| Compound | System | Theory | Remark | E_seg relative to the same defect in bulk WSi2 (negative = bound) [eV] |
|---|---|---|---|---|
| diffusion of the interstitial F along the coincidence interface of tetragonal WSi2(110) with Ti-terminated TiN(111) | matched at 4:9 surface cells, rotated by 0.2°, TiN strained by 1.2% and 0.4% | r2SCAN | this method missed its lab check; an idealized interface | -4.47 |
| diffusion of the pair of substitutional Cu and a vacancy on Si sites along the (114)[1-10] symmetric tilt grain boundary in C11b WSi2 | - | r2SCAN | not checked against measurements | -3.02 |